Computed values

α-cristobalite SiO2(101) with 4.9 NH2 per nm², band of the free N-H stretch of weakly hydrogen-bonded NH2 bonded to Hf and Si (one mode per cell) at the reacting site after the step N-H* + HfCl4 → N-HfCl3* + HCl, 1.6 nm² cell; DFT (PBEsol) (remark: such values missed their lab check in r2SCAN+rVV10; one of several forms of this termination; the product may have lower forms); harmonic frequency 3429 cm⁻¹
clean bixbyite In2O3(111), band of the Hf-Cl stretch of Cl bonded to Hf (mixed with the In-O stretch of O bonded to Hf and two In; the higher in wavenumber of 2 such; one mode per cell) at the reacting site after the step HfCl4 → HfCl3* + Cl*, slab model with a cell area of 1.8 nm²; DFT (PBEsol) (remark: such values missed their lab check in r2SCAN+rVV10; the product may have lower forms); harmonic frequency 376 cm⁻¹
hydroxylated monoclinic HfO2(-111), with 2.3 terminal OH and 2.3 bridging OH per nm², band of the bend of OH bonded to Hf (one mode per cell) at the reacting site before the step O-H* + Si2Cl6 → O-Si(SiCl3)Cl2* + HCl (SiCl3 = trichlorosilyl), 1.3 nm² cell; r2SCAN+rVV10 (remark: such values missed their lab check in r2SCAN+rVV10); harmonic frequency 693 cm⁻¹
diamond-cubic Ge (space group Fd-3m), P on Ge's site next to interstitial O, at the measured lattice, charge +1, Cs symmetry, local vibrational mode: the 3rd highest of 4; hybrid DFT (HSE06); harmonic vibrational frequency (64-site supercell, single k-point) 389 cm⁻¹
NH2/NH-terminated β-Si3N4(0001) (6.0 NH2 nm⁻², 6.0 NH nm⁻²), band of the Mo-N stretch of N bonded to two C and Mo (mixed with the skeletal bend at C bonded to three C and N; the lower in wavenumber of 2 such; one mode per cell) at the reacting site after the step N-H* + Mo(NtBu)2(NMe2)2 → N-Mo(NtBu)2(NMe2)* + HNMe2, slab model with a cell area of 1.5 nm²; rev-vdW-DF2 (remark: such values missed their lab check in r2SCAN+rVV10; the product may have lower forms; less sure, as it couples to atoms that were held); harmonic frequency 526 cm⁻¹
H-covered Si(111) surface, band of the Ge-H stretch of GeH bonded to three Si (2 modes per cell) at the reacting site before the step H* + H* → H2(g) (at two neighbouring top atoms (Ge-H and Ge-H)), slab model with a cell area of 1.2 nm²; rev-vdW-DF2; intensity-weighted harmonic frequency ΣI_iω_i/ΣI_i 1974 cm⁻¹
Si0.5Ge0.5(100), dimers OH-terminated on Si and H-terminated on Ge, alternating sides along the row, band of the antisymmetric deformation of CH3 bonded to Si (6 modes per cell) at the reacting site after the step O-H* + SiMe3(NMe2) → O-SiMe3* + HNMe2, slab model with a cell area of 1.2 nm²; r2SCAN+rVV10 (remark: one random arrangement of the alloy; the product may have lower forms); intensity-weighted harmonic frequency ΣI_iω_i/ΣI_i 1442 cm⁻¹; ω_harm (D in place of H) 1039 cm⁻¹
(2×2)-O/Ru(0001), 0.25 ML in hcp hollow sites, band of the symmetric Ru-O stretch of O bonded to Hf and two Ru (one mode per cell) at the reacting site after the step HfCl4 → HfCl3* + Cl*, slab model with a cell area of 1.0 nm²; DFT (PBEsol) (remark: such values missed their lab check in r2SCAN+rVV10; the product may have lower forms); harmonic frequency 393 cm⁻¹
amorphous InGaZnO4 with 6.9 OH per nm², band of the bend of OH bonded to Ga and In (mixed with the Ga-O stretch of OH bonded to Ga and In; the lower in wavenumber of 2 such; one mode per cell) at the reacting site after the step O-MoO2Cl* + H2O → O-MoO2(OH)* + HCl (earlier: MoO2Cl2 binds at O-H and loses Cl as HCl), 1.2 nm² cell; rev-vdW-DF2 (remark: such values missed their lab check in r2SCAN+rVV10; one small patch, and a learned potential made the glass; the product may have lower forms); harmonic frequency 590 cm⁻¹
alpha-aluminum(III) oxide, Mg replacing Al adjacent to N replacing O (Mg_Al–N_O), charge +1, C1 symmetry, local vibrational mode: the only one, mainly a stretch of O-N; DFT (r2SCAN) (remark: its lab check passed, but had no case like this; may lie within the host's longitudinal optical band); harmonic vibrational frequency 889 cm⁻¹; ω_harm (²⁶Mg substituted for ²⁴Mg at the defect Mg) 888 cm⁻¹